Relaxed structures from a DFT study of the reaction O-H* + InMe3 → O-InMe2* + CH4 (first ligand exchange) on amorphous Al2O3 with 7.2 OH per nm²

They can include metastable forms and reference structures, such as a clean host or a free molecule. Learned potentials proposed many of the starting structures, and made any amorphous part.

A slab (Al36C2H19InO61), relaxed in r2SCAN+rVV10 with the first 52 atoms held:
119
Lattice="10.3634 0 0 -0.0736 10.699 0 0 0 27.5" pbc="T T F"
H 0.559 4.656 6
H 9.607 0.713 6.198
H 5.632 10.403 6.731
O 0.467 5.129 6.828
O 9.748 10.666 6.761
H 9.216 6.821 7.071
O 5.081 10.394 7.52
H 5.85 3.325 7.611
H 1.074 0.032 7.696
O 8.667 6.339 7.703
O 9.895 2.857 7.856
O 7.309 9.059 7.923
O 7.394 1.112 8.008
O 5.21 2.731 8.013
O 2.407 3.369 8.13
Al 9.449 4.684 8.081
Al 1.776 5.05 8.104
O 2.843 6.349 8.106
Al 8.641 10.293 8.097
O 1.708 0.529 8.281
Al 1.059 2.227 8.485
Al 5.694 1.061 8.626
O 7.882 4.029 8.639
O 9.609 8.793 8.656
Al 8.473 2.212 8.85
Al 5.698 9.097 8.78
Al 8.071 7.672 8.858
O 3.776 9.044 9.201
Al 3.864 3.176 9.336
O 0.419 4.942 9.326
O 9.387 0.712 9.424
Al 3.141 7.388 9.432
O 4.031 1.361 9.509
O 6.329 7.542 9.528
Al 2.936 10.63 9.5
O 5.972 10.427 9.972
Al 6.879 4.149 10.114
O 0.801 2.328 10.245
O 5.134 4.168 10.174
Al 10.305 8.272 10.16
O 1.593 7.613 10.329
O 9.011 7.104 10.36
O 7.605 2.534 10.503
O 2.728 4.054 10.619
Al 0.226 0.58 10.739
O 4.096 6.629 10.674
Al 0.954 4.024 10.782
O 1.936 10.629 10.955
O 7.274 5.504 11.122
Al 5.875 6.843 11.183
O 9.971 9.604 11.252
Al 4.009 4.947 11.604
Al 8.882 5.93 11.689
Al 5.936 10.138 11.671
O 10.065 4.56 11.962
Al 8.065 1.78 12.06
Al 1.98 7.274 12.083
O 9.816 1.374 12.206
O 6.326 8.411 12.181
O 7.23 0.333 12.448
O 2.465 5.651 12.57
O 5.235 5.942 12.605
O 4.433 10.551 12.581
O 0.273 7.47 12.705
Al 2.547 10.383 12.709
O 4.502 3.552 12.789
Al 10.042 9.165 12.896
O 2.75 8.523 13.059
O 7.574 3.014 13.194
O 2.291 1.424 13.329
O 8.628 5.952 13.495
O 0.864 10.214 13.551
Al 0.408 1.211 13.713
Al 3.462 2.593 13.831
Al 5.986 3.268 13.817
Al 9.721 4.399 13.814
Al 7.022 8.536 13.835
O 8.778 8.655 13.979
Al 5.038 0.118 14.281
Al 2.276 5.359 14.312
Al 5.14 6.118 14.298
O 0.301 2.925 14.361
O 4.99 1.868 14.547
Al 9.962 7.075 14.457
O 0.561 5.544 14.557
H 1.241 3.255 14.696
O 2.613 3.743 14.818
O 6.482 7.148 14.781
O 6.478 9.994 14.764
O 9.393 0.925 14.924
O 6.05 4.7 14.91
O 3.514 6.56 14.865
Al 2.844 8.324 14.923
O 3.581 10.008 15.045
Al 7.641 5.643 15.055
O 8.654 4.167 15.293
O 1.016 8.04 15.253
Al 7.952 10.689 15.559
Al 9.121 2.531 15.813
O 8.846 6.769 15.932
O 7.535 1.616 16.246
H 0.956 7.981 16.215
H 8.515 7.618 16.294
H 0.597 10.286 16.519
O 3.066 8.25 16.81
O 8.294 9.475 16.76
H 6.957 1.769 16.994
H 3.676 7.583 17.128
In 3.179 10.394 17.201
O 10.017 2.632 17.285
H 9.005 9.685 17.372
H 10.336 3.503 17.522
C 1.065 10.546 17.469
H 5.869 10.529 17.68
H 0.785 0.827 17.78
H 5.18 1.454 17.819
C 5.091 0.393 18.06
H 0.816 9.791 18.221
H 5.057 0.294 19.145
